According to DFT (PBEsol), Ta at the Σ3 (111)[1-10] STGB in bcc W (1.44 solutes per nm² of boundary) (remark: the same calculation in r2SCAN missed its lab check) has a ΔE_seg of the lowest-energy segregation site vs. the most stable bulk W site (negative = favourable) of -0.14 eV.